Bi2PbO5 in Cmc21 / r2SCAN / mean atomic volume: 16 A^3/atom
In4SiO8 in C2/m, at 12 GPa / r2SCAN / electron band mass: 0.24 m_0
MgCeRu2P2 in P-3m1 / PBEsol / ΔEf: -0.8 eV atom⁻¹
HfCr4Al3 in P4/mmm / r2SCAN / mean atomic volume: 15 A^3/atom
Sc4ZrZn5 in P4/mmm / HSE06 / lowest ω_opt(Γ) (< 0 if imaginary): 71.68 cm-1
V5W2Cr in I4/mmm, at 3 GPa / r2SCAN / density of electronic states g(E) within roughly 0.2 eV on either side of the Fermi level: 1.078 states/eV per atom
Ba3Sr3Ir3Al2Ga in Cm, -0.8% uniaxial strain parallel to [010] / PBEsol / density of electronic states g(E) within roughly 0.4 eV on either side of the Fermi level: 0.833 states/eV per atom / E(ε) − E(0): 0.162 meV atom⁻¹ / uniaxial stress (+ tensile, − compressive): -0.218 GPa
MoCo5 in Cmmm / PET-OMat-S (machine-learned potential) / ΔEf: 0.0 eV atom⁻¹
Al2W5 in R-3m / r2SCAN / mean atomic volume: 16 A^3/atom
Na2LiWO3Br3 in R3 / HSE06 / ΔEf: -1.7 eV atom⁻¹
Ti3C2N in Immm / LAK / density of electronic states g(E) within roughly 0.2 eV on either side of the Fermi level: 0.240 states/eV per atom
MnPt2Al in Cmmm, (010)-plane biaxial strain: +1% / HSE06 (remark: not the ground state) / net spin moment: 1.2 μB per atom